{"formula": "wurtzite gallium(III) nitride", "sg": "P6_3mc", "case": "Ga-site W (W_Ga), charge +2, spin 1/2, about Cs symmetry, nucleus: Ga with 4 N at 1.92 to 2.03 Å, 3.27 Å from the atom with the most spin, mean of 2 alike", "xc": "DD-PBE0 on HSE06 geometries", "remark": "the isotropic part lacks core polarization", "gallium-69 contact hyperfine constant [MHz]": 41.9, "axial hyperfine coupling constant b of ⁶⁹Ga (with A∥ = a + 2b) [MHz]": 2.34}
{"formula": "beta-Ga2O3", "sg": "C2/m", "case": "Be on Ga's site next to C on O's site, charge 0, spin 1/2, on the Ga site with 4 O at a mean 1.84 Å and the O site with 3 Ga at a mean 1.87 Å, about C1 symmetry, nucleus: Ga with 4 O at 1.92 to 2.19 Å and 1 C at 1.99 Å, 1.99 Å from the atom with the most spin", "xc": "r2SCAN on HSE06 geometries", "remark": "this charge is never the stable one; the isotropic part lacks core polarization; in a test radical the isotropic part was over 25% off the all-electron value", "gallium-69 contact hyperfine constant [MHz]": -89.1, "axial hyperfine coupling constant b of ⁶⁹Ga (with A∥ = a + 2b) [MHz]": 5.64}